A pair made of a gallium-on-indium substitution and an oxygen self-interstitial in bixbyite indium oxide (Ia-3) (0 charge state, on the indium site with 6 oxygen neighbors between 2.13 and 2.23 Å) was studied in r2SCAN (remark: such values missed their lab check, which had only other elements), where its initial-state In 3d BE shift vs. pristine bulk (one atom, 4.1 Å from defect center) equals -0.14 eV.